Simulation summary

compound  space group  system  theory  remark  result
diamond cubic Si  -  point defect Nb_{Si}, 1E20 defects/cm3 of charge +1, Nb relaxes away from the ideal site, phonon scattering by carriers not included  HSE06 (partly with r2SCAN force constants) + T-matrix and Boltzmann transport  the same calculation in r2SCAN missed its lab check on dopants that give free carriers; from a small supercell, whose images affect the defect strongly  average mass-only phonon-defect scattering rate at 1 THz 0.16 ns⁻¹; average mass-only phonon-defect scattering rate at 1.5 THz 0.99 ns⁻¹; average mass-only phonon-defect scattering rate at 2 THz 4.7 ns⁻¹; average mass-only phonon-defect scattering rate at 3 THz 130 ns⁻¹; average mass-only phonon-defect scattering rate at 4 THz 93 ns⁻¹; average mass-only phonon-defect scattering rate at 6 THz 51 ns⁻¹
3C-SiC  -  point defect Na_{C}, 1E20 defects/cm3 of charge +3, Na relaxes away from the ideal site, phonon scattering by carriers not included  HSE06 (partly with r2SCAN force constants) + T-matrix and Boltzmann transport  the same calculation in r2SCAN missed its lab check on dopants that give free carriers; from a small supercell, whose images affect the defect strongly; rough, as an atom is too loosely held to be harmonic  average mass-only phonon-defect scattering rate at 2 THz 0.010 ns⁻¹; average mass-only phonon-defect scattering rate at 3 THz 0.055 ns⁻¹; average mass-only phonon-defect scattering rate at 4 THz 0.19 ns⁻¹; average mass-only phonon-defect scattering rate at 6 THz 1.3 ns⁻¹; average mass-only phonon-defect scattering rate at 8 THz 6.9 ns⁻¹; average mass-only phonon-defect scattering rate at 12 THz 6.3 ns⁻¹
MgO  Fm-3m  C on O's site, charge +4, C relaxed off the site, like an interstitial beside a vacancy, no free-carrier scattering, 1e20 defects/cm³  HSE06 (partly with r2SCAN force constants) + T-matrix and Boltzmann transport  the same calculation in r2SCAN missed its lab check on dopants that give free carriers  average mass-only phonon-defect scattering rate at 2 THz 0.0022 ns⁻¹; average mass-only phonon-defect scattering rate at 3 THz 0.011 ns⁻¹; average mass-only phonon-defect scattering rate at 4 THz 0.031 ns⁻¹; average mass-only phonon-defect scattering rate at 6 THz 0.12 ns⁻¹; average mass-only phonon-defect scattering rate at 8 THz 0.18 ns⁻¹; average mass-only phonon-defect scattering rate at 12 THz 8.1 ns⁻¹
monoclinic HfO₂  -  point defect Al_{Hf}, defect charge -1, concentration 1e20 cm⁻³, carrier-phonon scattering not included  r2SCAN + T-matrix and Boltzmann transport  this method missed its lab check on dopants that give free carriers; the host's anharmonic force constants fit less well than usual  average mass-only phonon-defect scattering rate at 1.5 THz 0.73 ns⁻¹; average mass-only phonon-defect scattering rate at 2 THz 2.2 ns⁻¹; average mass-only phonon-defect scattering rate at 3 THz 13 ns⁻¹; average mass-only phonon-defect scattering rate at 4 THz 37 ns⁻¹; average mass-only phonon-defect scattering rate at 6 THz 51 ns⁻¹; average mass-only phonon-defect scattering rate at 8 THz 19 ns⁻¹
corundum (Al₂O₃)  -  point defect Si_{Al}, defect charge -1, concentration 1e20 cm⁻³, carrier-phonon scattering not included  HSE06 (partly with r2SCAN force constants) + T-matrix and Boltzmann transport  the same calculation in r2SCAN missed its lab check on dopants that give free carriers  average mass-only phonon-defect scattering rate at 2 THz 0.00012 ns⁻¹; average mass-only phonon-defect scattering rate at 3 THz 0.00068 ns⁻¹; average mass-only phonon-defect scattering rate at 4 THz 0.0024 ns⁻¹; average mass-only phonon-defect scattering rate at 6 THz 0.020 ns⁻¹; average mass-only phonon-defect scattering rate at 8 THz 0.13 ns⁻¹; average mass-only phonon-defect scattering rate at 12 THz 0.19 ns⁻¹
cubic GaP  -  point defect Sb_{Ga}, 1 × 10²⁰ neutral defects per cubic centimeter  r2SCAN + T-matrix and Boltzmann transport  this method missed its lab check; its structure depends on the supercell's size  average mass-only phonon-defect scattering rate at 0.5 THz 0.0053 ns⁻¹; average mass-only phonon-defect scattering rate at 1 THz 0.11 ns⁻¹; average mass-only phonon-defect scattering rate at 1.5 THz 0.83 ns⁻¹; average mass-only phonon-defect scattering rate at 2 THz 6.2 ns⁻¹; average mass-only phonon-defect scattering rate at 3 THz 34 ns⁻¹
wurtzite ZnO  P63mc  V on Zn's site, charge +3, no free-carrier scattering, 1e20 defects/cm³  HSE06 (partly with r2SCAN force constants) + T-matrix and Boltzmann transport  the same calculation in r2SCAN missed its lab check on dopants that give free carriers; the longest shear waves are probably too slow  average mass-only phonon-defect scattering rate at 0.5 THz 0.00053 ns⁻¹; average mass-only phonon-defect scattering rate at 1 THz 0.0079 ns⁻¹
β-Si₃N₄  -  vanadium-on-silicon substitution, q = -1, S = 2/2, without phonon–carrier scattering, n_def = 1×10²⁰ cm⁻³  HSE06 (partly with r2SCAN force constants) + T-matrix and Boltzmann transport  the same calculation in r2SCAN missed its lab check on dopants that give free carriers; leaves out scattering by the defect's spin or reorientation; this method makes the pure crystal's conductivity far too high  average mass-only phonon-defect scattering rate at 2 THz 0.091 ns⁻¹; average mass-only phonon-defect scattering rate at 3 THz 0.68 ns⁻¹; average mass-only phonon-defect scattering rate at 4 THz 1.9 ns⁻¹; average mass-only phonon-defect scattering rate at 6 THz 18 ns⁻¹; average mass-only phonon-defect scattering rate at 8 THz 34 ns⁻¹; average mass-only phonon-defect scattering rate at 12 THz 28 ns⁻¹
wurtzite AlN  P6₃mc  point defect Y_{Al}, 1 × 10²⁰ neutral defects per cubic centimeter  HSE06 (partly with r2SCAN force constants) + T-matrix and Boltzmann transport  the same calculation in r2SCAN missed its lab check  average mass-only phonon-defect scattering rate at 2 THz 0.77 ns⁻¹; average mass-only phonon-defect scattering rate at 3 THz 5.7 ns⁻¹; average mass-only phonon-defect scattering rate at 4 THz 35 ns⁻¹; average mass-only phonon-defect scattering rate at 6 THz 200 ns⁻¹; average mass-only phonon-defect scattering rate at 8 THz 60 ns⁻¹; average mass-only phonon-defect scattering rate at 12 THz 62 ns⁻¹
zinc-blende InP  F-43m  point defect Hf_{In}, defect charge +1, concentration 1e20 cm⁻³, carrier-phonon scattering not included  PBEsol (partly with r2SCAN force constants) + T-matrix and Boltzmann transport  the same calculation in r2SCAN missed its lab check on dopants that give free carriers  average mass-only phonon-defect scattering rate at 0.5 THz 0.020 ns⁻¹; average mass-only phonon-defect scattering rate at 1 THz 0.67 ns⁻¹; average mass-only phonon-defect scattering rate at 1.5 THz 18 ns⁻¹; average mass-only phonon-defect scattering rate at 2 THz 13 ns⁻¹; average mass-only phonon-defect scattering rate at 3 THz 1.5 ns⁻¹
cubic AlSb  -  point defect C_{Al}, defect charge +1, concentration 1e20 cm⁻³, carrier-phonon scattering not included  HSE06 (partly with r2SCAN force constants) + T-matrix and Boltzmann transport  the same calculation in r2SCAN missed its lab check on dopants that give free carriers  average mass-only phonon-defect scattering rate at 0.5 THz 0.00094 ns⁻¹; average mass-only phonon-defect scattering rate at 1 THz 0.018 ns⁻¹; average mass-only phonon-defect scattering rate at 1.5 THz 0.15 ns⁻¹; average mass-only phonon-defect scattering rate at 2 THz 0.86 ns⁻¹; average mass-only phonon-defect scattering rate at 3 THz 1.6 ns⁻¹
bixbyite In₂O₃  -  point defect As_{O}, 1E20 defects/cm3 of charge +1, As relaxes away from the ideal site, phonon scattering by carriers not included  HSE06 (partly with r2SCAN force constants) + T-matrix and Boltzmann transport  the same calculation in r2SCAN missed its lab check on dopants that give free carriers  average mass-only phonon-defect scattering rate at 0.5 THz 0.0039 ns⁻¹; average mass-only phonon-defect scattering rate at 1 THz 0.063 ns⁻¹; average mass-only phonon-defect scattering rate at 1.5 THz 0.34 ns⁻¹; average mass-only phonon-defect scattering rate at 2 THz 1.2 ns⁻¹; average mass-only phonon-defect scattering rate at 3 THz 5.1 ns⁻¹; average mass-only phonon-defect scattering rate at 4 THz 7.8 ns⁻¹
β-Ga₂O₃  C2/m  point defect Pt_{Ga}, 1×10²⁰ defects per cm³ on octahedral gallium sites, each of charge +1, ignoring scattering by free electrons and holes  HSE06 (partly with r2SCAN force constants) + T-matrix and Boltzmann transport  the same calculation in r2SCAN missed its lab check on dopants that give free carriers; the longest shear waves are probably too slow  average mass-only phonon-defect scattering rate at 1 THz 0.31 ns⁻¹
zinc-blende AlP  F-43m  Zr on Al's site, charge +1, no free-carrier scattering, 1e20 defects/cm³  r2SCAN + T-matrix and Boltzmann transport  this method missed its lab check on dopants that give free carriers  average mass-only phonon-defect scattering rate at 1 THz 0.22 ns⁻¹; average mass-only phonon-defect scattering rate at 1.5 THz 1.5 ns⁻¹; average mass-only phonon-defect scattering rate at 2 THz 8.2 ns⁻¹; average mass-only phonon-defect scattering rate at 3 THz 170 ns⁻¹; average mass-only phonon-defect scattering rate at 4 THz 76 ns⁻¹; average mass-only phonon-defect scattering rate at 6 THz 48 ns⁻¹
zinc-blende AlAs  -  point defect W_{Al}, q = +1, S = 2/2, without phonon–carrier scattering, n_def = 1×10²⁰ cm⁻³  r2SCAN + T-matrix and Boltzmann transport  this method missed its lab check on dopants that give free carriers; leaves out scattering by the defect's spin or reorientation  average mass-only phonon-defect scattering rate at 0.5 THz 0.076 ns⁻¹; average mass-only phonon-defect scattering rate at 1 THz 1.9 ns⁻¹; average mass-only phonon-defect scattering rate at 1.5 THz 28 ns⁻¹; average mass-only phonon-defect scattering rate at 2 THz 200 ns⁻¹; average mass-only phonon-defect scattering rate at 3 THz 47 ns⁻¹; average mass-only phonon-defect scattering rate at 4 THz 42 ns⁻¹
wurtzite BeO  P63mc  N on O's site, charge -1, no free-carrier scattering, 1e20 defects/cm³  r2SCAN + T-matrix and Boltzmann transport  this method missed its lab check on dopants that give free carriers; the change in the bonds probably reaches beyond the atoms calculated  average mass-only phonon-defect scattering rate at 3 THz 0.0023 ns⁻¹; average mass-only phonon-defect scattering rate at 4 THz 0.0073 ns⁻¹; average mass-only phonon-defect scattering rate at 6 THz 0.039 ns⁻¹; average mass-only phonon-defect scattering rate at 8 THz 0.14 ns⁻¹; average mass-only phonon-defect scattering rate at 12 THz 1.2 ns⁻¹; average mass-only phonon-defect scattering rate at 16 THz 1.8 ns⁻¹
rutile SnO₂  -  point defect Nb_{Sn}, defect charge +1, concentration 1e20 cm⁻³, carrier-phonon scattering not included  r2SCAN + T-matrix and Boltzmann transport  this method missed its lab check on dopants that give free carriers; the change in the bonds probably reaches beyond the atoms calculated  average mass-only phonon-defect scattering rate at 1.5 THz 0.039 ns⁻¹; average mass-only phonon-defect scattering rate at 2 THz 0.14 ns⁻¹; average mass-only phonon-defect scattering rate at 3 THz 1.1 ns⁻¹; average mass-only phonon-defect scattering rate at 4 THz 6.9 ns⁻¹; average mass-only phonon-defect scattering rate at 6 THz 9.6 ns⁻¹; average mass-only phonon-defect scattering rate at 8 THz 5.9 ns⁻¹
GaInZnO₄  R3m  point defect Sc_{Ga}, ordered cell, neutral defect density 1e20 cm⁻³  HSE06 (partly with r2SCAN force constants) + T-matrix and Boltzmann transport  the same calculation in r2SCAN missed its lab check; the real, disordered material conducts heat much less well  average mass-only phonon-defect scattering rate at 0.5 THz 0.00066 ns⁻¹; average mass-only phonon-defect scattering rate at 1 THz 0.010 ns⁻¹; average mass-only phonon-defect scattering rate at 1.5 THz 0.052 ns⁻¹; average mass-only phonon-defect scattering rate at 2 THz 0.15 ns⁻¹; average mass-only phonon-defect scattering rate at 3 THz 0.24 ns⁻¹; average mass-only phonon-defect scattering rate at 4 THz 1.4 ns⁻¹
C  Fd-3m  O on C's site, neutral, 2 unpaired electrons, 1e20 defects/cm³  r2SCAN + T-matrix and Boltzmann transport  this method missed its lab check; leaves out scattering by the defect's spin or reorientation  average mass-only phonon-defect scattering rate at 4 THz 0.0048 ns⁻¹; average mass-only phonon-defect scattering rate at 6 THz 0.026 ns⁻¹; average mass-only phonon-defect scattering rate at 8 THz 0.091 ns⁻¹; average mass-only phonon-defect scattering rate at 12 THz 0.64 ns⁻¹; average mass-only phonon-defect scattering rate at 16 THz 4.0 ns⁻¹; average mass-only phonon-defect scattering rate at 24 THz 10 ns⁻¹
zinc-blende GeSi  -  point defect Cu_{Ge}, ordered cell, defect charge -1, defect density 1e20 cm⁻³, scattering by free carriers not included  r2SCAN + T-matrix and Boltzmann transport  this method missed its lab check on dopants that give free carriers; rough, as its electronic state depends on the k-points; the real, disordered material conducts heat much less well; sensitive to a small gap between the defect's levels  average mass-only phonon-defect scattering rate at 0.5 THz 0.00015 ns⁻¹; average mass-only phonon-defect scattering rate at 1 THz 0.0026 ns⁻¹; average mass-only phonon-defect scattering rate at 1.5 THz 0.015 ns⁻¹; average mass-only phonon-defect scattering rate at 2 THz 0.063 ns⁻¹; average mass-only phonon-defect scattering rate at 3 THz 0.91 ns⁻¹; average mass-only phonon-defect scattering rate at 4 THz 1.8 ns⁻¹
zinc-blende InAs  -  point defect Ta_{In}, defect charge +2, concentration 1e20 cm⁻³, carrier-phonon scattering not included  r2SCAN + T-matrix and Boltzmann transport  this method missed its lab check on dopants that give free carriers; the change in the bonds probably reaches beyond the atoms calculated; the host's gap nearly or wholly closes in this functional  average mass-only phonon-defect scattering rate at 0.5 THz 0.024 ns⁻¹; average mass-only phonon-defect scattering rate at 1 THz 1.0 ns⁻¹; average mass-only phonon-defect scattering rate at 1.5 THz 17 ns⁻¹; average mass-only phonon-defect scattering rate at 2 THz 7.4 ns⁻¹
ZB GaAs  -  point defect P_{Ga}, 1 × 10²⁰ cm⁻³ defects in the +1 charge state, 1 unpaired electron each, excluding scattering by free carriers  r2SCAN + T-matrix and Boltzmann transport  this method missed its lab check on dopants that give free carriers; leaves out scattering by the defect's spin or reorientation  average mass-only phonon-defect scattering rate at 0.5 THz 0.0033 ns⁻¹; average mass-only phonon-defect scattering rate at 1 THz 0.061 ns⁻¹; average mass-only phonon-defect scattering rate at 1.5 THz 0.41 ns⁻¹; average mass-only phonon-defect scattering rate at 2 THz 2.6 ns⁻¹; average mass-only phonon-defect scattering rate at 3 THz 18 ns⁻¹; average mass-only phonon-defect scattering rate at 4 THz 3.4 ns⁻¹
wurtzite GaN  P63mc  Mg on Ga's site, charge -1, no free-carrier scattering, 1e20 defects/cm³  PBEsol (partly with r2SCAN force constants) + T-matrix and Boltzmann transport  the same calculation in r2SCAN missed its lab check on dopants that give free carriers  average mass-only phonon-defect scattering rate at 1 THz 0.020 ns⁻¹; average mass-only phonon-defect scattering rate at 1.5 THz 0.099 ns⁻¹; average mass-only phonon-defect scattering rate at 2 THz 0.31 ns⁻¹; average mass-only phonon-defect scattering rate at 3 THz 1.5 ns⁻¹; average mass-only phonon-defect scattering rate at 4 THz 5.6 ns⁻¹; average mass-only phonon-defect scattering rate at 6 THz 40 ns⁻¹